Q: What does HSE06 give for V_O defect in the interface region of HfO2 on GaAs(110) (a-HfO2 region, 4.2 Å from interface 1 (top face of GaAs(110) facing HfO2), 4-fold coordinated to Hf) (remark: one site in one model; one charge is only metastable; the defect moves or rebonds away from this site; not converged with the cell's size; a lower structure may be missing; this method missed its lab check)?
A: The transition level above valence band of GaAs (+2/+1) is 2.67 eV, the transition level below conduction band of GaAs (+2/+1) is -1.42 eV, the transition level above valence band of amorphous HfO2 (+2/+1) is 6.09 eV and the transition level below conduction band of amorphous HfO2 (+2/+1) is -0.54 eV.

Task: estimate the r2SCAN result for In2O3 (Ia-3) doped with lanthanum to 4.8×10²⁰ cm⁻³ (1.56% of the indium sites) (neutral dopant in a periodic supercell, site coordinated by 6 O, undoped r2SCAN lattice parameters, site symmetry 2, without SOC) (remark: not checked against measurements; another form is close in energy, and other methods may prefer it).
Answer: dopant scattering potential for electrons (rms matrix element times cell volume, between states 0.54 Å⁻¹ apart and 0.99 eV from the band edge) 52 eV Å³

Q: What does harmonic transition-state theory on r2SCAN+rVV10//rev-vdW-DF2 give for the reaction AlCl3* → AlCl2* + Cl* on Al/Sc-terminated Al3Sc(111) precovered with 2.5 (MeCp) per nm² (supercell area of 2.03 nm²) (remark: the same calculation in rev-vdW-DF2 missed its lab check on clean surfaces' barriers; the saddle has no imaginary mode on a rigid slab; the surface itself rearranges; the layer rearranges into a higher form than its reference, and a lower one may exist; may include a further rebuilding of the surface; may be too fast, as any rise to the separated fragments isn't counted)?
A: The log10 of the reaction probability per collision from the gas (300 °C, if the layer doesn't block it) is 0.0.

Q: What does RPBE on r2SCAN geometries give for the recoil ejection of SiBr from the surface of initially clean Si(100)-p(2×2) (asymmetric dimers) with 3.4 Br/nm² added (SiBr group with 3 Si–Si bonds to the solid and its Si at 2.08 Å below the outermost atom, launched as a whole along the outward normal, 1.18 nm² surface cell, T = 0 K) (remark: the same calculation in r2SCAN missed its lab check on differences between elements' cohesive energies)?
A: The frozen-atom removal energy (to take neutral SiBr far away with every atom frozen) is 5.23 eV.

Task: estimate the r2SCAN result for in-plane diffusion of Ti in the Σ = 7 (321)[-111] symmetric tilt grain boundary of Ir (fcc) (remark: this method missed its lab check).
Answer: segregation energy from its most stable site in bulk Ir (negative if bound) -0.03 eV

Q: What does HSE06 give for a defect pair of a Cl substitutional on C and an As substitutional on Si in 4H-SiC in P6_3mc (on h-site C and h-site Si, spin moment 0 μB for charge +2 and 1 μB for charge +1, metastable state at charge +2) (remark: depends on the cell's size; such values missed their lab check)?
A: The relaxation energy (charge +2, from the geometry of charge +1) is 0.64 eV, the Huang Rhys factor (charge +2, from the geometry of charge +1) is 11, the effective phonon energy (charge +2, along the +2/+1 configuration coordinate) is 51 meV, the relaxation energy (charge +1, from the geometry of charge +2) is 0.29 eV, the Huang Rhys factor (charge +1, from the geometry of charge +2) is 5.5 and the effective phonon energy (charge +1, along the +2/+1 configuration coordinate) is 43 meV.

Task: estimate the rev-vdW-DF2 with HSE06 band edges result for an Ag interstitial defect in rhombohedral BaTiO3 (μ_i = μ_i(pure element) for every species) (remark: a lower state may be missing; not checked against measurements).
Answer: formation energy with Fermi level in mid gap 5.38 eV and most stable charge with Fermi level in mid gap 1 e

Q: What does r2SCAN give for a Ga vacancy near the interface of pseudomorphic Al0.5Ga0.5N on GaN(0001) (3.6 Å into the GaN from interface 1, the Ga face, (0001), of GaN against Al0.5Ga0.5N, at a site bonded to 4 N) (remark: one site in one model; one charge is only metastable; the defect moves or rebonds away from this site; a broken-symmetry spin state; the same calculation in HSE06 missed its lab check)?
A: The transition level above valence band of GaN (+2/+1) is -0.05 eV.